Calculated properties

Task: estimate the r2SCAN result for scheelite-type SrCrO$_4$.
Answer: calculated density 4.08 g/cm^3, decomposition energy ΔE$_d$ (compound minus competing phases) 14 meV/atom and E$_{coh}$ per atom 5.31 eV/atom
In the lab, SrCrO4 (P21/c) shows a density of 3.9 g/cm³.

Q: What does r2SCAN give for Mo$_3$B (space group P422)?
A: The calculated density is 9.37 g/cm^3, the decomposition energy ΔE$_d$ (compound minus competing phases) is 229 meV/atom, the E$_{coh}$ per atom is 5.80 eV/atom and the density of states at the Fermi level is 0.59 per eV per atom.

Q: What does r2SCAN+rVV10 give for Cs$_2$NaYBi$_2$ (space group Ibam)?
A: The calculated density is 5.12 g/cm^3, the decomposition energy ΔE$_d$ (compound minus competing phases) is -44 meV/atom and the E$_{coh}$ per atom is 2.80 eV/atom.

Task: estimate the r2SCAN+rVV10 result for Rb$_4$BiBr$_3$ (space group P3$_1$21).
Answer: calculated density 4.48 g/cm^3 and E$_{coh}$ per atom 2.84 eV/atom

Q: What does r2SCAN give for Lu$_2$Ag$_2$Tl (space group P4/mbm)?
A: The calculated density is 11.25 g/cm^3, the decomposition energy ΔE$_d$ (compound minus competing phases) is 31 meV/atom, the E$_{coh}$ per atom is 3.58 eV/atom and the density of states at the Fermi level is 0.59 per eV per atom.

Q: What does r2SCAN+D4 give for Si2AsH7 (space group Cmc21)?
A: The calculated density is 1.58 g/cm^3 and the decomposition energy ΔE$_d$ (compound minus competing phases) is 35 meV/atom.

Task: estimate the r2SCAN result for copper zinc titanium sulfide (Cu2ZnTiS4) (space group I-4).
Answer: calculated density 4.06 g/cm^3, decomposition energy ΔE$_d$ (compound minus competing phases) 35 meV/atom and E$_{coh}$ per atom 4.12 eV/atom

Task: estimate the r2SCAN result for Mg$_2$ScOsO$_6$ (space group R3).
Answer: calculated density 5.82 g/cm^3 and E$_{coh}$ per atom 5.80 eV/atom

Task: estimate the r2SCAN result for PbV$_2$O$_6$ (space group C2/m).
Answer: calculated density 5.72 g/cm^3, decomposition energy ΔE$_d$ (compound minus competing phases) 23 meV/atom and E$_{coh}$ per atom 5.52 eV/atom
When PbV2O6 (Pnma) is measured, the density is 5.88 g/cm³.

Task: estimate the PBE result for Mn$_2$FeCoSb$_4$ (space group P2/m).
Answer: calculated density 7.97 g/cm^3, decomposition energy ΔE$_d$ (compound minus competing phases) 55 meV/atom, E$_{coh}$ per atom 3.60 eV/atom and density of states at the Fermi level 0.41 per eV per atom

Q: What does r2SCAN+rVV10 give for Ga$_2$HfBr$_6$ (space group P$\bar{3}$1m)?
A: The calculated density is 4.51 g/cm^3, the decomposition energy ΔE$_d$ (compound minus competing phases) is 52 meV/atom and the E$_{coh}$ per atom is 3.50 eV/atom.

Task: estimate the PBE result for Be2Ge (space group Fm-3m).
Answer: calculated density 3.88 g/cm^3, E$_{coh}$ per atom 3.48 eV/atom and density of states at the Fermi level 0.11 per eV per atom